Computed values

Task: estimate the HSE06 result for SrZn₂O₃ in Cmc2₁.
Answer: static permittivity 9.4

Task: estimate the Kwant, on bands from HSE06 with spin-orbit coupling result for FeSi₄P₄ in P1 (remark: for an indirect gap, without phonons).
Answer: tunnelling current at a reverse bias of 0.3 V -3.9 log₁₀ of A/cm²

Task: estimate the r2SCAN result for the (0 0 1) surface plane of Y₂Hf₂O₅Se₂ in I4/mmm.
Answer: ionization potential 6.72 eV

Task: estimate the r2SCAN+rVV10 result for trigonal YOF.
Answer: density 5.28 g/cm³, energy above competing phases -31 meV/atom and cohesive energy 6.96 eV/atom
As measured, it has a density of 5.23 g/cm³ (rhombohedral, powder, X-ray density, X-ray diffraction).

Task: estimate the r2SCAN result for the (1 1 1) surface plane of Ti₆TaRh₅ in P4/mmm.
Answer: surface energy 2.01 J/m²

Q: What does r2SCAN+rVV10 give for the (0001) surface of LaHg2 in P6/mmm?
A: The surface energy is 1.11 J/m².

Q: What does r2SCAN, from the Fermi surface give for Sc₂SiSe in Cmcm?
A: The mean plasma frequency is 2.99 eV.

Task: estimate the r2SCAN result for Sc₂IrIn in P4/mmm.
Answer: plasma energy in r2SCAN 4.15 eV, resistivity at 300 K of a square wire 8 nm wide in r2SCAN 33.5 μΩ cm, phonon-limited resistivity at 77 K by Ziman's formula in r2SCAN 5.03 μΩ cm, Drude lifetime of the electrons at 300 K in r2SCAN 10.2 fs, rise of the phonon-limited resistivity with temperature at 300 K 0.356 % per K and ratio of the highest to the lowest resistivity by direction in r2SCAN 1.09

Q: What does r2SCAN give for Ba₃BiN in P6₃/mmc?
A: The net moment is 0.00 μB per atom.

Task: estimate the r2SCAN+rVV10 result for the (0 1 0) surface plane of Ca₂Au₃In₅ in Cmc2₁.
Answer: surface energy 0.95 J/m²

Task: estimate the Boltzmann equation in the hybrid HSE06, with Al's mass set to 114.8 result for monoclinic AlNbO₄ (temperature: 300, mass of: Al, mass: 114.8).
Answer: mean lattice thermal conductivity at 300 K by the Boltzmann equation in HSE06, with one element's mass changed 13.73 W/(m K), lattice thermal conductivity in its best direction at 300 K by the Boltzmann equation in HSE06, with one element's mass changed 16.07 W/(m K), lattice thermal conductivity in its worst direction at 300 K by the Boltzmann equation in HSE06, with one element's mass changed 11.73 W/(m K), ratio of the best direction's lattice thermal conductivity to the worst's at 300 K by the Boltzmann equation in HSE06, with one element's mass changed 1.37, mean lattice thermal conductivity with one isotope of each element at 300 K by the Boltzmann equation in HSE06, with one element's mass changed 13.74 W/(m K) and mean width of the phonons, as a share of their frequency, at 300 K by the Boltzmann equation in HSE06, with one element's mass changed 1.40 %

Q: What does r2SCAN, contact part give for Rb₃FeO₃ in C2/m?
A: The contact hyperfine field at Fe is 18.6 T.

Q: What does r2SCAN give for Sc₂Al₃ in Fdd2?
A: The shear modulus is 49 GPa and the Young's modulus is 122 GPa.

Task: estimate the r2SCAN result for Ba₃Au₂Sn₃ in Cmcm.
Answer: volume 33.7 Å³ per atom

Q: What does at 0 K, r2SCAN+rVV10 give for chalcopyrite CdSiAs₂?
A: The largest clamped Pockels coefficient r is 4.17 pm/V, the clamped n³r in the best direction is 158.1 pm/V and the largest clamped n³r over the permittivity along the field is 11.64 pm/V.

Q: What does r2SCAN give for Rb2HgSnTe4 in I-42m?
A: The energy of formation is -0.71 eV per atom.